Experimentally, Ag1 Al1 Se2 (chalcopyrite, I-42d) has a refractive index of 2.47. Ag1 Al1 Se2 [P4₂/m, tetragonal] was studied in HSE06, where its high-frequency dielectric constant ε_∞ equals 4.53, its n equals 2.13, its birefringence equals 0.159, its normal-incidence reflectance below the band gap equals 0.130 and its electronic part of the polarisability (α_el) equals 14.6 Å³ per formula unit.
Mg1 S4 Ta2 [Imm2, orthorhombic] was studied in r2SCAN with spin–orbit coupling (remark: The undoped crystal's own electrons and holes change the coefficient by 10 μV/K or more up to 10¹⁸ per cm³ at 300 K, up to 10¹⁹ at 600 K and up to 10²⁰ at 900 K, and the second set's often at heavier doping and lower temperature too. Those values, of which some even have their sign reversed, hang on the gap, and on giving electrons and holes the same relaxation time. r2SCAN usually makes a gap too narrow. HSE06 gives these bands a gap of 0.48 eV), where its intrinsic thermopower at room temperature with a scattering rate proportional to the density of states equals 116 uV/K, its intrinsic thermopower at 600 K with a scattering rate proportional to the density of states equals 121 uV/K and its intrinsic thermopower at 900 K with a scattering rate proportional to the density of states equals 105 uV/K.
Within r2SCAN, Al3 Ca1 O7 Y1 [P2₁, monoclinic] (remark: signs depend on the cell's orientation) is found to have an electro-optic coefficient r63 of -0.76 pm/V, an electro-optic coefficient r32 of -0.66 pm/V, an electro-optic coefficient r52 of -0.56 pm/V, an electro-optic coefficient r22 of -0.36 pm/V, an electro-optic coefficient r41 of -0.19 pm/V and an electro-optic coefficient r43 of 0.15 pm/V.
Within r2SCAN, the Mo 3d core level of alpha-MoO3 [Pnma] (reference: molybdenum, in space group 229) is found to have a binding energy E_B (E_VBM = 0) of 230.09 eV, a BE shift of 2.19 eV, an initial-state component of the XPS chemical shift of 0.52 eV and a final-state screening contribution to the chemical shift of 1.67 eV.